Simulation summary

ordered Ga0.5Al1.5O3 (P-1)
functional: r2SCAN
density: 4.27 g/cm³
energy above competing phases: 12 meV/atom
cohesive energy: 6.06 eV/atom

Cs2SiSe4 (C2/m)
functional: r²SCAN+rVV10
density: 4.13 g/cm³
energy above competing phases: -26 meV/atom
cohesive energy: 3.49 eV/atom